At the CAM-B3LYP level, trigonal silver fulminate (AgNCO) (R-3) shows a calculated Eg^dir of 7.271 eV.